W on Mo's site in 2H-MoS2 in P63/mmc was studied in DD-RSH-CAM (remark: a further charge may be stable), where its only stable charge state equals 0.00 e.